[HSE06] Al₅Ga₃O₁₂ (No. 1), elements: metals: formation energy E_f of the most favorable swap defect between two different elements = -0.07 eV